a-Al2O3 (7.2 OH/nm²), reaction [C5H9O2]* + Mo(CO)6 → [C5H9O2]Mo(CO)5* + CO at a full inhibitor layer of pivalic acid (bound by tBuCOOH + OH* → C5H9O2* + H2O; 3.6 per nm²), 1.11 nm² surface unit cell, gas-phase pressure of 10 Pa; transition-state theory on r2SCAN+rVV10 (remark: not checked against measurements; one patch of a glass that a learned potential made; the slab has a lower form; with estimated vibrations); Arrhenius activation energy of the reaction from the adsorbed state at 250 °C 1.83 eV; log10(A / s⁻¹) for the reaction from the adsorbed state at 250 °C 12.3; log10 of the surface reaction rate constant relative to the adsorbed state, k in s⁻¹, T = 250 °C -5.4; common logarithm of the rate coefficient for the reverse process (per second) at 250 °C 8.6; log10 of the reactive sticking coefficient at 250 °C -19.3